Computed values

Q: What does r²SCAN+rVV10 give for the etch step (*Si)3Si(OH) + HCl(g) → (*Si)2SiCl(OH) + *SiH (HCl breaking the Si-Si back bond) on fully OH-capped Si(111) (1:1 ratio of OH to top-layer Si) (1.15 nm² surface cell) (remark: this method missed its lab check on barriers; a higher saddle may lie on the way; a lower path may exist; the saddle covers only a later part of the step; the saddle covers only part of the step)?
A: The reverse barrier is 1.07 eV.

Task: estimate the ωB97M-V//r²SCAN+rVV10 result for the ligand transfer O* + BBr3 → O-BBr2* + Br*, which hands Br to a top Hf atom (originally bonded to 6 O) on bare monoclinic HfO2(-111) (1.31 nm² cell) (remark: not checked against measurements; a higher saddle may lie on the way; the saddle covers only part of the step).
Answer: reverse barrier 0.30 eV